Sn4S3Se (space group C2/m) by DFT-r2SCAN -> formation enthalpy -0.41 eV/atom
GePb3C3Sn (space group Cm) by PET-OMat-S (machine-learned potential) -> Hill shear modulus 42.57 GPa, E_Hill 106.2 GPa, highest Gamma-point phonon wavenumber of the calculated cell 512.8 1/cm, Voigt-Reuss-Hill Poisson ratio ν_VRH 0.247, v_L (polycrystal) 3.924 km/s, S-wave velocity of the polycrystalline material 2.276 km/s